Computed values

low-density amorphous InGaZnO₄ (5.24 g/cm³), O atom (bonded to 3 Zn; 2.96 Å from the defect) at an O vacancy holding one H (charge +1; as H on metal; the missing O was bonded to 1 In, 1 Ga and 1 Zn; nearest metals Zn at 1.8 Å, In at 2.0 Å, Ga at 2.8 Å, Zn at 3.0 Å and Zn at 3.3 Å) by HSE06 on r2SCAN geometries (remark: such values missed their lab check; a learned potential made the glass; the structure isn't a minimum in HSE06; the sign means little, as η is near 1) → C_Q (e²qQ/h) of ¹⁷O 3.28 MHz
CH₃-terminated amorphous SiO₂ (4.1 Si-CH₃ nm⁻²), C atom (in a molecule with no bond to the surface; bonded to O and Co; one of 6 alike) of intact adsorbed dicobalt hexacarbonyl tert-butylacetylene, coverage 0.69 per nm² by r2SCAN ΔSCF on r2SCAN+rVV10 geometries (remark: not checked against measurements; one small patch, and a learned potential made the glass) → initial-state part of the C 1s shift (relative to C bonded to O and Co in gaseous CCTBA) -0.32 eV